Simulation summary

We ran DFT-r2SCAN on Zr₆IrBiSb (space group P6̄) and found that its electronic DOS in a window of about ±0.4 eV centered on the Fermi energy is 0.746 states/eV per atom.